| formula | space group | functional | magnetic moment per atom [μB/atom] |
|---|---|---|---|
| BiSeBr | Pnma | r2SCAN+rVV10 | 0.00 |